Task: estimate the r2SCAN+rVV10//rev-vdW-DF2 result for the reaction Mo(CH2CHCH2)Cp(CO)2* → Mo(CH2CHCH2)Cp(CO)* + CO* on Mo(110) precovered with 9.1 NH per nm² (1.75 nm² cell) (remark: the same calculation in rev-vdW-DF2 missed its lab check on clean surfaces' barriers; the layer has a lower arrangement that the search missed).
Answer: activation barrier from the adsorbed reactant 1.18 eV, energy of the transition state relative to the gas-phase reactant -2.41 eV and energy of the transition state less that on the clean surface, both relative to the gas 2.92 eV

Q: What does DFT-r2SCAN give for an O atom (bonded to 3 In and 1 Zn; 3.43 Å from the defect) at an O vacancy holding one H (charge -1; as H on metal; the missing O was bonded to 4 In; nearest metals In at 1.7 Å, In at 1.9 Å, In at 2.6 Å, In at 2.6 Å and In at 4.0 Å) in a-InGaZnO (In:Ga:Zn = 10:1:1) (remark: such values missed their lab check; a learned potential made the glass; it may ionize in a larger cell; metals trap two of the electrons, and in HSE06 such forms are almost never as stable as charge +1)?
A: The quadrupole coupling C_Q of ¹⁷O is -2.07 MHz and the field-gradient asymmetry η is 0.87.

Q: What does LAK with a full core hole on r2SCAN geometries give for an O atom (of a hydroxyl; neighbours Ga at 1.86 Å (which has 5 O), In at 2.28 Å (5 O); H at 0.973 Å; 0.97 Å from the defect) at interstitial H (charge +1; as a hydroxyl; nearest metals Ga at 2.5 Å, In at 2.9 Å, In at 2.9 Å, Ga at 3.0 Å and Ga at 3.2 Å) in amorphous In-Ga mixed oxide with a molar In-to-Ga ratio of 1:2 (1 eV broadening, energy scale calibrated to ZnO's measured peak) (remark: such values missed their lab check; a learned potential made the glass; the structure isn't a minimum in HSE06)?
A: The onset of the O K-edge absorption (where the cross-section reaches 0.25 Mb) is 533.81 eV, the centroid of the O K-edge absorption (over 528 to 548 eV) is 539.18 eV, the peak energy of the O K-edge absorption (1st of 2 peaks) is 536.6 eV and the peak energy of the O K-edge absorption (2nd of 2 peaks) is 540.2 eV.

Q: What does G0W0@ωB97X-D3(BJ)//ωB97X-D3(BJ) give for gaseous IrCp(PMe3) (name: (cyclopentadienyl)(trimethylphosphine)iridium) (remark: not checked against measurements)?
A: The binding energy of occupied level 25 (counted from the highest, with levels of like energy grouped) is 22.3 eV, the binding energy of occupied level 26 (counted from the highest, with levels of like energy grouped) is 22.5 eV, the binding energy of occupied level 27 (counted from the highest, with levels of like energy grouped) is 24.4 eV and the binding energy of occupied level 28 (counted from the highest, with levels of like energy grouped) is 26.7 eV.

Task: estimate the LAK on r2SCAN geometries result for an O atom (bonded to 2 In and 2 Zn; 2.89 Å from the defect) at an O vacancy holding two H (charge 0; as two H on metals; the missing O was bonded to 3 In and 1 Zn; nearest metals In at 1.7 Å, Zn at 2.3 Å, In at 2.4 Å, In at 2.7 Å and In at 3.6 Å) in amorphous In-Zn oxide (In:Zn = 1:3) (remark: such values missed their lab check; a learned potential made the glass).
Answer: quadrupole coupling C_Q of ¹⁷O 2.57 MHz

Task: estimate the DFT-HSE06 result for Ag on Ga's site in zinc-blende GaP (space group F-43m) (net spin 1 μB at charge -1 and 0 μB at charge -2).
Answer: mass-weighted displacement ΔQ between the charge states (-1/-2) 1.79 amu^½ Å and largest displacement of an atom between the charge states (-1/-2) 0.07 Å

Q: What does DFT-r2SCAN give for a free-standing (0001) nanofilm (thickness 1.03 nm) of Pd2Al3 (space group P-3m1, trigonal) (10 atomic layers, both faces Al-terminated and cut 1.02 Å above the next Pd layer) (remark: this method missed its lab check on elements' work functions)?
A: The work function is 4.21 eV.

Task: estimate the LAK with a full core hole on r2SCAN geometries result for an O atom (of a hydroxyl; neighbours Zn at 2.01 Å (which has 4 O), Zn at 2.08 Å (4 O), Zn at 2.14 Å (5 O); H at 0.974 Å; 0.97 Å from the defect) at interstitial H (charge +1; as a hydroxyl; nearest metals Zn at 2.5 Å, Zn at 2.5 Å, Zn at 2.5 Å, Zn at 2.6 Å and Zn at 2.8 Å) in a-InGaZnO (In:Ga:Zn = 5:1:6) (1 eV broadening, energy scale calibrated to ZnO's measured peak) (remark: such values missed their lab check; a learned potential made the glass; includes a lasting rearrangement of the glass).
Answer: onset of the O K-edge absorption (where the cross-section reaches 0.25 Mb) 533.83 eV, centroid of the O K-edge absorption (over 528 to 548 eV) 539.00 eV and peak energy of the O K-edge absorption (the only peak) 537.0 eV

Task: estimate the r2SCAN+rVV10 result for rutile-phase TiO2 containing 1 Zn in place of Ti and 2 F in place of O per 16 formula units (lowest arrangement found, stress-free, space group C2/m, the ideal rutile cell's axes a ≤ b) (remark: this method missed its lab check; functionals disagree on whether it's polar; undoped rutile TiO2 comes out much too soft).
Answer: soft-mode frequency along a 30 cm-1, soft-mode frequency along b 30 cm-1, soft-mode frequency along c 30 cm-1, soft-mode share of the ionic permittivity along a 0.15, soft-mode share of the ionic permittivity along b 0.15 and soft-mode share of the ionic permittivity along c 0.78

Task: estimate the RPBE+D4 result for P-doped Rh(111)/bilayer graphene coincidence interface (one solute atom per 0.81 nm², matched at 13:16 surface cells, rotated by 13.9°, graphene strained by -1.6% and -1.6%) (remark: not checked against measurements; an idealized interface, with no sites tried inside the graphene; its dispersion energy is unsure; its electronic state is unsure).
Answer: segregation energy from a substitutional site in bulk Rh (negative if bound) (most stable site) -1.20 eV

Task: estimate the PBEsol on r2SCAN geometries result for a substitutional Mo impurity at the Ta site (Mo_Ta) in TaN (tantalum(III) nitride) (space group P-62m, hexagonal) (the lowest of the inequivalent sites, rich limits set by the pure elements or spontaneous vacancies, ignoring other compounds) (remark: not checked against measurements; may not be converged with the cell's size).
Answer: solution energy (Ta-rich, Mo from bulk Mo) 1.66 eV and solution energy (N-rich, Mo from bulk Mo) -1.02 eV

Q: What does r2SCAN on r2SCAN+rVV10 geometries give for the reaction Ge-Se + HCl → Ge-Cl + H-Se of one molecule with one Ge-Se bond in amorphous GeSe (lowest found in a search over such bonds) (remark: the same calculation in r2SCAN+rVV10 missed its lab check on reaction energies; a learned potential made the glass)?
A: The reaction energy (from the free gas and the empty glass, negative if favourable) is 0.14 eV.

Q: What does HSE06 on r2SCAN geometries give for an O atom (bonded to 2 In and 1 Ga; 3.02 Å from the defect) at interstitial H (charge +1; as a hydroxyl; nearest metals Ga at 2.6 Å, In at 2.7 Å, In at 2.8 Å, In at 2.8 Å and Ga at 3.1 Å) in amorphous In-Ga mixed oxide with a molar In-to-Ga ratio of 2:1 (remark: such values missed their lab check; a learned potential made the glass)?
A: The quadrupole coupling C_Q of ¹⁷O is 3.27 MHz.

Q: What does optB88-vdW//rev-vdW-DF2 give for the reaction Rh(CH2CHCHCH2)(Cp)* → Rh(Cp)* + CH2CHCHCH2* on Rh(211) precovered with 7.9 NH per nm² (1.78 nm² cell) (remark: the same calculation in rev-vdW-DF2 missed its lab check on clean surfaces' barriers; it binds differently on the clean surface)?
A: The energy of the transition state less that on the clean surface, both relative to the gas is 3.17 eV.

Task: estimate the LAK on r2SCAN geometries result for GaSb (F-43m) with Ge on 6.25% of the Ga sites (1.1×10²¹ cm⁻³) (periodic array of neutral dopants, at the undoped r2SCAN+rVV10 lattice, no spin-orbit coupling) (remark: not checked against measurements).
Answer: dopant scattering potential for electrons (rms matrix element times cell volume, between states 1.03 Å⁻¹ apart and 0.17 eV from the band edge) 97 eV Å³

Task: estimate the RPBE + harmonic transition-state theory on rescaled r2SCAN geometries and vibrations result for P hopping between interstitial positions in NbSi2 (niobium disilicide) (space group P6222, hexagonal) (on the way P takes a site of Si and pushes that atom out, in the fastest direction, along [001], under 1 bar of P2, as if the solution stayed dilute and no compound formed) (remark: not checked against measurements; one saddle of the network is mostly a move of host atoms, with an assumed prefactor).
Answer: log10 of the permeability in atoms/(m s) (100 °C) -24.2, log10 of the permeability in atoms/(m s) (400 °C) -5.9 and log10 of the permeability in atoms/(m s) (800 °C) 2.7